{"compound": "F-43m GaAs(110) on F-43m InP(110)", "method": "r2SCAN+rVV10 with HSE06 band edges", "valence offset (film less substrate) [eV]": 0.407, "conduction offset (film less substrate) [eV]": 0.331, "observed": "the interface of InP with GaAs: conduction band offset = 0.43 eV (in size)"}
{"compound": "I4/mmm Sr3Ti2O7(001) on Fm-3m CaF2(110), fit 2", "method": "r2SCAN+rVV10 with HSE06 band edges", "valence offset (film less substrate) [eV]": 3.42, "conduction offset (film less substrate) [eV]": -2.62}